Simulation summary

crystal  case  method  remark  result
HfH2Cl⁺ + Cl + 2e⁻ channel in electron ionization of gaseous HfH2Cl2  -  ωB97M-V//ωB97X-D3(BJ)  not checked against measurements  thermodynamic energy threshold E_thr at 0 K 12.94 eV
amorphous In-Ga-Zn-O (In:Ga:Zn = 2:3:1)  Ga atom (bonded to 5 O at 1.87 to 2.05 Å), defect-free, quenched sample 2  LAK on r²SCAN geometries  such values missed their lab check; a learned potential made the glass  gallium-71 quadrupolar coupling C_Q -19.9 MHz
free pair of neutral strontium and indium atoms  lowest electronic state found, relative to the separate atoms  scalar-relativistic Hartree-Fock  not checked against measurements  E_int at R = 0.3 Å 10995.6 eV; E_int at R = 0.35 Å 7533.5 eV; E_int at R = 0.4 Å 5271.1 eV; E_int at R = 0.45 Å 3725.3 eV; E_int at R = 0.5 Å 2721.3 eV; E_int at R = 0.6 Å 1567.4 eV
amorphous InGaZnO4 quenched at 270 K/ps  nearest metal to an H on metal at an O vacancy holding two H (charge 0)  HSE06 on r²SCAN geometries  such values missed their lab check; a learned potential made the glass; some sites include a lasting rearrangement of the glass  maximum absolute ⁷¹Ga quadrupolar coupling constant C_Q among 8 sites where that atom is Ga 41.8 MHz; 1σ scatter in the magnitude of C_Q(⁷¹Ga) over 8 sites occupied by Ga 11.8 MHz